Simulation summary

We ran DFT (r2SCAN) on a free-standing wire, 1.02 nm across and running along [100], of Nb3Al (space group Pm-3n, cubic) (24 atoms per unit cell, composition Al6Nb18, T = 300 K, transport along the wire axis, projected onto atomic spheres) (remark: magnetic here, unlike the bulk, perhaps spuriously) and found that its share of the ballistic conductance (on the undercoordinated atoms) is 87.0 %.

We ran DFT (r2SCAN) on a freestanding 0.43 nm (10-10) film of Cu2Al3 (space group P-3m1, trigonal) (4-atomic-layer slab, Al termination on both surfaces, 300 K, current ∥ [1-210], atomic-sphere projection) and found that its share of the ballistic conductance (layer 1 from the top, Al) is 16.5 % and its share of the ballistic conductance (layer 2 from the top, Al/Cu) is 33.5 %.